PET-MAD-S 1.6+D3(BJ) (machine-learned potential) run on HfTi₃O₈ (Cm), biaxially strained by -3.6% in the (001) plane, cell otherwise fixed finished: strain energy = 45.73 meV per atom, mean biaxial stress (tension positive) = -17.49 GPa